Calculated properties

| crystal | system | theory | aluminum–fluorine distance for the bond that the reaction forms [Å] | Mayer bond order of the Al–F bond formed in the reaction |
|---|---|---|---|---|
| intermediate minimum on the potential energy surface for the gas-phase ligand exchange ReF6 + AlCl3 → ReClF5 + AlCl2F | doublet, with both the old and the new bonds | ωB97X-D3(BJ) | 1.77 | 0.66 |